Computed values

When ordered Ba2Au2As0.5P0.5Bi (No. 187) is calculated with PBEsol, the ΔH_f is -0.82 eV/atom.
When Pd2Ni2Al (No. 139) is calculated with SCAN (remark: doubtful: it includes the strain energy of another functional's geometry), the ΔH_f is -0.44 eV/atom.
We ran MS1 on Zr2Nb2FeCo (No. 90) and found that its ΔH_f is -0.09 eV/atom.
We ran PET-OMat-S (machine-learned potential) on HfZrTi2Pd4Cu4Zn4 (I-42m) and found that its ΔH_f is -0.38 eV/atom.
When ZrTa2SiC4 (No. 156) is calculated with PBEsol, the ΔH_f is 0.00 eV/atom.
We ran WC on Pb4SnSe2Te3 (No. 44) (remark: doubtful: it includes the strain energy of another functional's geometry) and found that its ΔH_f is -0.45 eV/atom.
When SnMo3S2Te6 (No. 156) is calculated with rev-vdW-DF2, the ΔH_f is -0.32 eV/atom.
When Ba2SnSb2 (No. 71) is calculated with PBEsol, the ΔH_f is -0.83 eV/atom.
We ran HSE06 on SnTa2Te5Se (No. 8) (remark: doubtful: it includes the strain energy of another functional's geometry) and found that its ΔH_f is -0.38 eV/atom.
We ran MACE-MPA-0 (machine-learned potential) on VPt2Se3Te3 (No. 156) (remark: doubtful: it includes the strain energy of another functional's geometry) and found that its ΔH_f is -0.39 eV/atom.
When PbZn5Se4Te2 (No. 156) is calculated with r2SCAN, the ΔH_f is -0.64 eV/atom.
We ran PBEsol on Ti3WCu2 (No. 123) and found that its ΔH_f is -0.05 eV/atom.